compound, space group, system, theory, remark, result
Nb4SnC2P, "P-6m2, #187", "aluminum substituting for tin (AlSn), on 1 of 4 sublattice sites", DFT-r2SCAN, -, lattice constant a 3.260 Å; c-axis length 12.72 Å; average distance from the dopant site to its 12 nearest neighbors 3.111 Å; ΔV_atom/V_atom -1.120 %
Sc6As2PSb3, "C2/m, #12", -, DFT-r2SCAN, -, formation energy per atom -1.37 eV per atom
RhPt2CuNi4, "I4/mmm, #139", -, HISS, -, theoretical bandgap 0.00 eV
Ga2AlAs3 (10-10) surface, "P31m, #157", film thickness 12.0 Å, GAM, doubtful: it includes the strain energy of another functional's geometry, E_surf 0.50 J m⁻²
CaY2O4, Cmcm, "Sr substituting for Y, 1 in 8", DFT-r2SCAN, -, energy of substitution 4.78 eV
Ag2CdSnS3Se, "Cm, #8", "zinc substituting for silver (ZnAg), on 1 of 8 sublattice sites", DFT-HSE06, doubtful, theoretical largest energy gap near the Fermi level 0.948 eV
MgPdAg6, "Fmmm, #69", -, DFT-r2SCAN, "doubtful: the k-mesh, or the interpolation on it, may be too coarse", lattice constant a 5.731 Å; b lattice parameter 5.733 Å; c-axis length 16.51 Å; ⟨dNN⟩ 2.865 Å
M-type YTaO4, -, "carbon substituting for oxygen (CO) (3-fold site), 12.5% C doping", DFT-r2SCAN, doubtful: two programs disagree under PBEsol, largest local magnetic moment (spin contribution) 1.060 Bohr magnetons
M-type LuTaO4, "C2/c, #15", "iron substituting for tantalum (FeTa), on 1 of 4 sublattice sites", DFT-r2SCAN, -, lattice constant a 6.808 Å; b lattice parameter 10.80 Å; c-axis length 4.973 Å; average distance from the dopant site to its 4 nearest neighbors 1.796 Å; ΔV_atom/V_atom -1.996 %
Au8Sn (001) surface, "I4/mmm, #139", film thickness 4.1 Å, DFT (LDA), -, theoretical bandgap 0.00 eV
Rb2ScSbTe4, "P2/m, #10", -, DFT-r2SCAN, -, average electron effective mass 0.23 m_0
Co3Al2Si, "P4/mmm, #123", "gallium substituting for aluminum (GaAl), on 1 of 8 sublattice sites", DFT-HSE06, -, average DOS within approximately ±0.4 eV of the Fermi level 0.247 states/eV per atom; spin polarisation near the Fermi level 9.65 %; net spin magnetic moment per cell 7.697 Bohr magnetons; largest local magnetic moment (spin contribution) 0.896 Bohr magnetons
Sn5S6Se4, "Cm, #8", "aluminum substituting for tin (AlSn) (next to 6 S), on 1 of 10 sublattice sites", r2SCAN+D3(BJ), -, lattice constant a 13.45 Å; b lattice parameter 3.703 Å; c-axis length 14.20 Å; average distance from the dopant site to its 6 nearest neighbors 2.469 Å; ΔV_atom/V_atom -3.559 %
CsNa2TaSe4, "I-42m, #121", -, DFT-HSE06, -, formation energy per atom -1.18 eV per atom
GaAlNAs (100) surface, "Pmn2_1, #31", film thickness 6.9 Å, mBEEF, doubtful: it includes the strain energy of another functional's geometry, E_surf 0.60 J m⁻²
Ni3Cu, "P4/mmm, #123", -, DFT-PBEsol, -, average DOS within approximately ±0.4 eV of the Fermi level 1.278 states/eV per atom; spin polarisation near the Fermi level -55.67 %; largest local magnetic moment (spin contribution) 0.634 Bohr magnetons
Ru2CuZn9, "P4/mmm, #123", "neutral zinc on the copper site (ZnCu), 48-atom host supercell", PBEsol+DMFT, -, largest persistent d-electron local moment in the paramagnet 0.178 Bohr magnetons; largest instantaneous d-shell magnetic moment 1.313 Bohr magnetons
Nb4Te3SeS4, Pm, -, rVV10, -, ρ 5.815 g cm⁻³; ⟨dNN⟩ 2.620 Å; lattice constant a 6.096 Å; b lattice parameter 3.458 Å; c-axis length 13.19 Å; angle β between the conventional lattice vectors a and c 99.00 °
Ti2Ni2Cu2InAl, "P-4m2, #115", "tantalum substituting for titanium (TaTi) (14-fold site), on 1 of 8 sublattice sites", DFT-r2SCAN, -, average DOS within approximately ±0.4 eV of the Fermi level 0.438 states/eV per atom
MgCdSn2O6, "R3, #146", -, TASK, -, hole conductivity effective mass (directional harmonic mean) 2.079 m_0
Ca3Au9Sn2 (010) surface, "C2/m, #12", film thickness 10.4 Å, DFT-PBEsol, -, WF 4.62 eV
rock-salt TiC, "Fm-3m, #225", "ruthenium substituting for titanium (RuTi), on 1 of 16 sublattice sites", DFT-r2SCAN, -, lattice constant a 4.322 Å; average distance from the dopant site to its 6 nearest neighbors 2.180 Å; ΔV_atom/V_atom -0.402 %
MgHg3SeTe3, R3m, "S substituting for Te (next to 1 Hg and 3 Mg), 1 in 12", rev-vdW-DF2, doubtful: it includes the strain energy of another functional's geometry, energy of substitution -0.85 eV
WTiC2, "Pmm2, #25", -, DFT-r2SCAN, -, lattice constant a 2.783 Å; b lattice parameter 2.952 Å; c-axis length 5.167 Å
PbCd5S3Te3, "Cm, #8", -, DD-PBE0+SOC, -, theoretical largest energy gap near the Fermi level 1.509 eV; theoretical HOMO-LUMO gap 1.509 eV
fergusonite GdTaO4, "C2/c, #15", -, r2SCAN-L, -, largest local magnetic moment (spin contribution) 6.746 Bohr magnetons
NbW3S3Se5, "Pm, #6", -, DFT-HSE06, -, average DOS within approximately ±0.4 eV of the Fermi level 0.179 states/eV per atom
MgCd3Zn2Se6, "Cm, #8", -, DFT-PBEsol, -, hole conductivity effective mass (directional harmonic mean) 0.253 m_0
BaAg2Zn2, "I4/mmm, #139", "lithium substituting for zinc (LiZn), on 1 of 10 sublattice sites", DFT-PBEsol, -, energy of substitution 0.09 eV
Cu2SiS3, "Cmc2_1, #36", -, PET-OMAD-S (machine-learned potential), -, volume 17.0 A^3/atom
1T-CaI2, -, "2D sheet, layer number N = 1", r2SCAN+D3(BJ), -, electron affinity χ 2.68 eV
ZnMoO4, "P2/c, #13", "arsenic substituting for zinc (AsZn), on 1 of 4 sublattice sites", DFT-r2SCAN, -, net spin magnetic moment per cell 1 Bohr magnetons